Computed values

According to DFT-HSE06, PtB [Pnma] has a D(E) averaged from about 0.2 eV below to about 0.2 eV above EF of 0.133 states/eV per atom.